At the r²SCAN level, Al3Ni4Mg in P4/mmm, No. 123 shows a ħω_p of 5.86 eV, a √⟨v_F²⟩ of 6.06 ×10⁵ m/s, an electrical resistivity times electron MFP of 9.21 ×10⁻¹⁶ Ω m², a minimum unscreened plasma frequency of 4.65 eV, a ħω_p (max) of 6.38 eV and a figure of merit ρλ along the optimal transport axis of 7.64 ×10⁻¹⁶ Ω m².
At the r²SCAN level, Y(CO3)2 in I-42d shows a ħω_p of 0.51 eV, a √⟨v_F²⟩ of 0.44 ×10⁵ m/s, an electrical resistivity times electron MFP of 92.3 ×10⁻¹⁶ Ω m², a minimum unscreened plasma frequency of 0.39 eV, a ħω_p (max) of 0.70 eV and a figure of merit ρλ along the optimal transport axis of 53.8 ×10⁻¹⁶ Ω m².
According to r²SCAN, AlMnNb in Imma, No. 74 has a ħω_p of 1.74 eV, a √⟨v_F²⟩ of 2.31 ×10⁵ m/s, an electrical resistivity times electron MFP of 41.7 ×10⁻¹⁶ Ω m², a minimum unscreened plasma frequency of 1.58 eV, a ħω_p (max) of 1.94 eV and a figure of merit ρλ along the optimal transport axis of 32.7 ×10⁻¹⁶ Ω m².
According to r²SCAN, HfSi in Cmcm, No. 63 has a ħω_p of 3.84 eV, a √⟨v_F²⟩ of 6.67 ×10⁵ m/s, an electrical resistivity times electron MFP of 23.2 ×10⁻¹⁶ Ω m², a minimum unscreened plasma frequency of 3.62 eV, a ħω_p (max) of 4.12 eV and a figure of merit ρλ along the optimal transport axis of 22.1 ×10⁻¹⁶ Ω m².
At the r²SCAN level, Ni2Sn3 in P63/mmc shows a ħω_p of 5.87 eV, a √⟨v_F²⟩ of 8.90 ×10⁵ m/s, an electrical resistivity times electron MFP of 13.0 ×10⁻¹⁶ Ω m², a minimum unscreened plasma frequency of 4.37 eV, a ħω_p (max) of 6.49 eV and a figure of merit ρλ along the optimal transport axis of 10.6 ×10⁻¹⁶ Ω m².
According to r²SCAN, Fe2MnMgC in P4/mmm, No. 123 has a ħω_p of 2.05 eV, a √⟨v_F²⟩ of 2.08 ×10⁵ m/s, an electrical resistivity times electron MFP of 26.8 ×10⁻¹⁶ Ω m², a minimum unscreened plasma frequency of 1.81 eV, a ħω_p (max) of 2.45 eV and a figure of merit ρλ along the optimal transport axis of 20.1 ×10⁻¹⁶ Ω m².
At the r²SCAN level, NiIrGa in Cm shows a ħω_p of 4.22 eV, a √⟨v_F²⟩ of 4.32 ×10⁵ m/s, an electrical resistivity times electron MFP of 14.0 ×10⁻¹⁶ Ω m², a minimum unscreened plasma frequency of 3.39 eV, a ħω_p (max) of 4.83 eV and a figure of merit ρλ along the optimal transport axis of 11.7 ×10⁻¹⁶ Ω m².
According to r²SCAN, Zn11ZrMg in C2/m, No. 12 has a ħω_p of 4.85 eV, a √⟨v_F²⟩ of 7.46 ×10⁵ m/s, an electrical resistivity times electron MFP of 17.5 ×10⁻¹⁶ Ω m², a minimum unscreened plasma frequency of 4.46 eV, a ħω_p (max) of 5.34 eV and a figure of merit ρλ along the optimal transport axis of 14.3 ×10⁻¹⁶ Ω m².
According to r²SCAN, Y4GeAs3 in Pm-3m, No. 221 has a ħω_p of 3.35 eV, a √⟨v_F²⟩ of 6.34 ×10⁵ m/s and an electrical resistivity times electron MFP of 28.2 ×10⁻¹⁶ Ω m².
According to r²SCAN, ZnPdNd in P-62m, No. 189 has a ħω_p of 3.61 eV, a √⟨v_F²⟩ of 3.98 ×10⁵ m/s, an electrical resistivity times electron MFP of 16.5 ×10⁻¹⁶ Ω m², a minimum unscreened plasma frequency of 3.06 eV, a ħω_p (max) of 4.51 eV and a figure of merit ρλ along the optimal transport axis of 10.7 ×10⁻¹⁶ Ω m².
At the r²SCAN level, Zr8C4ON3 in R-3m, No. 166 shows a ħω_p of 5.16 eV, a √⟨v_F²⟩ of 7.08 ×10⁵ m/s, an electrical resistivity times electron MFP of 13.8 ×10⁻¹⁶ Ω m², a minimum unscreened plasma frequency of 4.60 eV, a ħω_p (max) of 5.42 eV and a figure of merit ρλ along the optimal transport axis of 12.5 ×10⁻¹⁶ Ω m².
According to r²SCAN, NiFe5 in Cmmm, No. 65 has a ħω_p of 6.26 eV, a √⟨v_F²⟩ of 5.88 ×10⁵ m/s, an electrical resistivity times electron MFP of 9.71 ×10⁻¹⁶ Ω m², a minimum unscreened plasma frequency of 6.17 eV, a ħω_p (max) of 6.39 eV and a figure of merit ρλ along the optimal transport axis of 7.81 ×10⁻¹⁶ Ω m².
At the r²SCAN level, Ni2LaP2 in P4/nmm, No. 129 shows a ħω_p of 3.58 eV, a √⟨v_F²⟩ of 4.39 ×10⁵ m/s, an electrical resistivity times electron MFP of 18.1 ×10⁻¹⁶ Ω m², a minimum unscreened plasma frequency of 2.52 eV, a ħω_p (max) of 4.00 eV and a figure of merit ρλ along the optimal transport axis of 14.2 ×10⁻¹⁶ Ω m².
According to r²SCAN, La4Ga3 in R-3m has a ħω_p of 2.55 eV, a √⟨v_F²⟩ of 2.56 ×10⁵ m/s, an electrical resistivity times electron MFP of 20.7 ×10⁻¹⁶ Ω m², a minimum unscreened plasma frequency of 2.42 eV, a ħω_p (max) of 2.62 eV and a figure of merit ρλ along the optimal transport axis of 20.1 ×10⁻¹⁶ Ω m².
According to r²SCAN, AlNi12VTi2 in P-6m2, No. 187 has a ħω_p of 1.60 eV, a √⟨v_F²⟩ of 2.42 ×10⁵ m/s, an electrical resistivity times electron MFP of 58.5 ×10⁻¹⁶ Ω m², a minimum unscreened plasma frequency of 1.49 eV, a ħω_p (max) of 1.80 eV and a figure of merit ρλ along the optimal transport axis of 41.3 ×10⁻¹⁶ Ω m².
At the r²SCAN level, Zn3Ca in Cmcm, No. 63 shows a ħω_p of 5.40 eV, a √⟨v_F²⟩ of 6.72 ×10⁵ m/s, an electrical resistivity times electron MFP of 12.4 ×10⁻¹⁶ Ω m², a minimum unscreened plasma frequency of 4.53 eV, a ħω_p (max) of 6.50 eV and a figure of merit ρλ along the optimal transport axis of 9.30 ×10⁻¹⁶ Ω m².